DFT results

Formula; Case; Method; Remark; Result
Si(111), with one H on each top Si atom; etch step (*Si)SiBr3 + HBr(g) → *SiH + SiBr4(g) (HBr breaking the last Si-Si back bond), 1.15 nm² cell; HSE06-D3(BJ)//r2SCAN+rVV10; its k-points omit Γ, so the gap may be too wide; "theoretical electronic band gap of the thin slab prior to the step, with surface states included 1.85 eV; position of the slab's highest filled level prior to reaction, with the vacuum level set to zero -5.60 eV; E_LUMO − E_vac of the slab before reaction -3.75 eV; theoretical thin-slab band gap including surface states after the reaction step and removal of any gaseous product 1.85 eV; vacuum-referenced energy of the slab's highest occupied state after reaction and desorption of any volatile product -5.27 eV; lowest unoccupied orbital energy ε_LUMO of the slab relative to E_vac (post-step, any volatile product removed) -3.42 eV"
α-quartz SiO2(10-10) with 7.6 vicinal silanols per nm²; etch step (*O)3Si(OH) + HCl(g) → (*O)2SiCl(OH) + *OH (HCl breaking the Si-O back bond), 1.31 nm² cell; HSE06-D3(BJ)//r2SCAN+rVV10; -; "theoretical electronic band gap of the thin slab prior to the step, with surface states included 7.54 eV; position of the slab's highest filled level prior to reaction, with the vacuum level set to zero -9.41 eV; E_LUMO − E_vac of the slab before reaction -1.87 eV; theoretical thin-slab band gap including surface states at the transition state 6.19 eV; theoretical bandgap of the thin slab with surface states in the adsorbed-product configuration 7.02 eV"
β-Si3N4(0001) surface with 6.0 NH2/nm² and 6.0 NH/nm²; reaction N-H* + GeF4 → N-GeF3* + HF (first ligand exchange), cell area 1.50 nm²; HSE06-D3(BJ)//r2SCAN+rVV10; -; "theoretical thin-slab band gap with surface states for the starting surface 4.14 eV; ε_HOMO of the starting slab relative to the vacuum level -4.86 eV; vacuum-referenced LUMO level of the slab prior to the reaction -0.73 eV; theoretical band gap of the thin slab at the transition state (surface states included) 4.36 eV; theoretical thin-slab band gap including surface states after the reaction and removal of any gaseous product 4.33 eV; vacuum-referenced highest occupied level of the reacted slab once any volatile product has desorbed -5.62 eV"
adsorbate-free α-Al2O3(1-102); "etch step (*Cl)2(*O)2AlCl → the surface without it + AlCl3(g) (AlCl3 leaving; once the site has reacted with 3 HCl), cell area 1.22 nm²"; HSE06-D3(BJ)//r2SCAN+rVV10; the saddle covers only part of the step; theoretical thin-slab band gap including surface states at the transition state 5.81 eV